r2SCAN with a full core hole predicts that an O atom (neighbours Ga at 1.83 Å (which has 4 O), In at 2.09 Å (5 O), In at 2.19 Å (5 O)) in amorphous InGaZnO4 of low density (5.53 g/cm³) (defect-free, quenched sample 5, 1 eV broadening, energy scale calibrated to ZnO's measured peak) (remark: not checked against measurements; a learned potential made the glass) has a peak cross-section of the O K-edge absorption (1st of 3 peaks) of 0.85 Mb, a peak cross-section of the O K-edge absorption (2nd of 3 peaks) of 1.03 Mb and a peak cross-section of the O K-edge absorption (3rd of 3 peaks) of 0.36 Mb.

PW6B95-D3(BJ)//ωB97X-D3(BJ) predicts that the reactant complex of the gas-phase ligand exchange BHCl2 + BH3 → BH2Cl + BH2Cl (multiplicity: singlet) (remark: not checked against measurements) has an enthalpy at 298 K relative to the separated reactants of -106.6 kJ/mol.

rev-vdW-DF2 predicts that a subsurface N interstitial at the Ru(10-15) stepped surface (1.0 × 10¹⁴ N atoms/cm², most stable position in the 2.15–4.3 Å depth range) has a vibrational frequency of N in the fixed host (lowest of three modes) of 418 cm⁻¹, a vibrational frequency of N in the fixed host (middle of three modes) of 533 cm⁻¹ and a vibrational frequency of N in the fixed host (highest of three modes) of 537 cm⁻¹.

RPBE ΔSCF on r2SCAN+rVV10 geometries gives a Cl atom (in Cl4W; bonded to W, and to Co of the surface; one of 2 alike) of reacted WCl6 (split into Cl4W (on Co) and 2 × Cl (on Co)) on bare Co(0001) (coverage 1.19 per nm²) (remark: not checked against measurements; other products may be lower) a core-level Cl 2p3/2 binding-energy shift (relative to Cl bonded to W in gaseous WCl6, after adding the adsorbate-free surface's work function) of -2.22 eV.

r2SCAN-D4//ωB97X-D3(BJ) predicts that the gas-phase dissociative ionization e⁻ + ScEt2(OH) → ScEt(OH) + C2H5⁺ + 2 e⁻ (remark: not checked against measurements) has a thermochemical threshold energy at 0 K of 10.92 eV.

DD-RSH-CAM gives Be_Al in InAl7N8 in Cm (ordered alloy, Wyckoff position 4b, coordinated by 4 N at an average distance of 1.89 Å) a displacement of the Be atom from the lattice site (charge +1) of 0.49 Å.

r2SCAN+rVV10 predicts that a free-standing (100) slab of nonpolar orthorhombic (Pbcn) ZrO2 with 6 cation layers (Miller indices referred to a 5.0 × 5.6 × 5.2 Å cell, NH substituted for O, 1 per 29 Å² surface cell on each side) (remark: not checked against measurements; the Pbcn crystal isn't quite a minimum; it may have no barrier to the lower form; only metastable) has a mean bond length of N bound to 4 cations (at the surface) of 2.17 Å, a mean Bader charge of N bound to 4 cations (at the surface) of -1.71 e, a mean bond length of O bound to 2 cations (at the surface) of 2.01 Å, a mean Bader charge of O bound to 2 cations (at the surface) of -1.26 e, a mean bond length of O bound to 3 cations (at the surface) of 2.14 Å and a mean Bader charge of O bound to 3 cations (at the surface) of -1.36 e.

CCSD(T)//ωB97X-D3(BJ) predicts that Ta(CH3)3ClF + HF → Ta(CH3)3F2 + HCl (gas-phase protonolysis) (remark: the same calculation in ωB97M-V missed its lab check on activation energies; its basis overbinds saddles with such heavy atoms, so the barrier is probably too low) has an activation enthalpy at 298 K (from separated reactants, singlet path) of 23.1 kJ/mol.